{"compound": "(001)-oriented CoCrSi2 surface", "space_group": "No. 4", "system": "4.5 Å slab", "method": "r2SCAN", "total magnetic moment per atom [μB/atom]": 0.83}